{"formula": "amorphous InGaZnO4 of low density (5.53 g/cm³)", "case": "In atom (with a share of the trapped electrons; neighbours O at 2.02, 2.21 and 2.32 Å; nearest metal Zn at 2.43 Å; 2.98 Å from the defect) at an O vacancy holding one H (charge -1; as H on metal; the missing O was bonded to 3 In and 1 Ga; nearest metals Ga at 1.9 Å, In at 2.6 Å, In at 2.7 Å, In at 3.1 Å and Ga at 3.2 Å)", "xc": "HSE06 ΔSCF on r2SCAN geometries", "remark": "not checked against measurements; a learned potential made the glass; metals trap two of the electrons, and in HSE06 such forms are almost never as stable as charge +1; includes a lasting rearrangement of the glass; without the cell's charged background, about 0.2 eV higher per unit of positive charge", "core-level In 3d binding-energy shift (relative to its element's mean in the defect-free film) [eV]": -0.36}